{"formula": "isolated slab with 8 metal-atom layers built from bulk P21/c ZrO₂ in the (011) orientation", "case": "peroxo groups on both surfaces from 3 additional O per 38 Å² on each", "xc": "r2SCAN+rVV10", "remark": "not checked against measurements; rough", "triplet–singlet energy difference (positive when the singlet is lower) [eV]": 4.1}